| Crystal | Symmetry | Case | Method | Remark | Result |
|---|---|---|---|---|---|
| V$_4$Pt$_5$Au | P4/mmm | - | WC | - | electronic density of states near the Fermi level (within about 0.2 eV) 0.710 states/eV per atom |
| Mo4BSi | P4/mcc | (101) surface, 5.5 Å film | r2SCAN+SOC | doubtful: it includes the strain energy of another functional's geometry | surface formation energy 2.67 J/m2 |
| Y$_6$AsSe$_5$(010) surface | C2/m | thickness t = 18.1 Å | HSE12s | doubtful: it includes the strain energy of another functional's geometry | surface formation energy 0.88 J/m2 |
| Ta$_6$Mo$_5$Co(001) surface | Immm | thickness t = 6.7 Å | optPBE-vdW | - | workfunction 4.94 eV |
| Rb$_2$CuAuCl$_6$(100) surface | I4/mmm | thickness t = 14.0 Å | r2SCAN meta-GGA | - | electron affinity (EA) 5.45 eV |
| CaCdC2O6 | R-3 | Lu substituting for Ca, 1 in 4 | DFT-LDA | - | theoretical widest gap in the density of states around E$_F$ 3.047 eV; theoretical energy of the lowest unoccupied state relative to the highest occupied state 0.000 eV |
| ordered VW$_{0.5}$Mo$_{0.5}$Te$_4$ | P3m1 | neutral vanadium vacancy (site 1 of 2), 48-atom supercell, referenced to the pure elements | SCAN+rVV10 | doubtful: it includes the strain energy of another functional's geometry | energy of formation 2.70 eV |
| InSb | - | neutral Sb vacancy, supercell size: 32 atoms | B3LYP | doubtful | net spin magnetisation per cell 1 μ_B |
| AgCd$_2$AlS$_4$ | I$\bar{4}$2m | substitutional Hg impurity at the Al site, 1 out of 4 | AM05 | doubtful | net spin magnetisation per cell 0.192 μ_B; highest spin magnetic moment among all atomic sites 0.019 μ_B |
| Sc$_2$BiO$_2$ | I4/mmm | - | MACE-MPA-0 (machine-learned potential) | - | G$_{VRH}$ 27.10 GPa; Young's modulus E in the Hill approximation 72.35 GPa; stiffness matrix element C11 138.4 GPa; stiffness matrix element C12 72.27 GPa; stiffness matrix element C13 31.35 GPa; stiffness matrix element C33 121.4 GPa |
| Ti$_4$Pd$_5$Zn | P4/mmm | substitutional Au impurity at the Pd site (site 3 of 3), 1 out of 20 | DFT (PBEsol) | - | substitutional energy 0.43 eV |
| RuCoPbO6 | P312 | - | DFT (PBEsol) | - | electronic density of states near the Fermi level (within about 0.4 eV) 0.557 states/eV per atom; spin polarization near the Fermi level 12.34 %; highest spin magnetic moment among all atomic sites 0.538 μ_B |
| Sr$_2$SiF$_8$(001) surface | C2/m | thickness t = 8.7 Å | DFT (PBEsol) | - | electron affinity (EA) 0.69 eV |
| ordered Zr$_{1.5}$Ti$_{0.5}$Ta$_3$Si$_4$ | P1 | - | HSE06 hybrid DFT | - | atomic volume 16.2 Å3/atom |
| Ba2CaReO6 | Fm-3m | La substituting for Ba, 1 in 8 | DFT (PBEsol) | - | substitutional energy -0.23 eV |
| Hf$_2$SiAsTe$_2$ | P$\bar{4}$m2 | sheet, 2L | DFT (PBEsol) | - | workfunction 4.72 eV |
| Ba$_2$GaTe$_4$ | P2$_1$/m | substitutional P impurity at the Te site (site 2 of 3), 1 out of 16 | HSE06 hybrid DFT | doubtful: the k-mesh, or the interpolation on it, may be too coarse | substitutional energy 2.17 eV |
| Mg$_2$Ag$_2$In(100) surface | P4/mbm | thickness t = 11.3 Å | HSE06 hybrid DFT | - | workfunction 3.68 eV |
| HfRhNiSn(110) surface | F$\bar{4}$3m | thickness t = 6.7 Å | OFR2 | - | workfunction 4.05 eV |
| D022 TaAl$_3$ | I4/mmm | substitutional Bi impurity at the Al site (site 1 of 2), 1 out of 27 | BEEF-vdW | - | electronic density of states near the Fermi level (within about 0.4 eV) 0.287 states/eV per atom |
| full-Heusler MnCo$_2$Ge | - | substitutional Li impurity at the Ge site, 1 out of 8 | SevenNet-0 (machine-learned potential) | - | substitutional energy 1.28 eV |
| Mn2FeCo | R3m | (11-20) surface, 6.1 Å film | r2SCAN meta-GGA | - | net magnetization 3.14 μ_B/atom |
| MgCd$_2$STe$_2$ | Cm | - | PBEsol+D3(BJ) | - | average electron effective mass 0.12 m0 |
| La$_4$Pt$_2$Pd$_6$Al$_7$Ni | P$\bar{4}$2m | long dopant–dopant distance | r2SCAN+SOC | doubtful: it includes the strain energy of another functional's geometry | defect pairing energy (negative when pairing is favourable) -0.107 eV |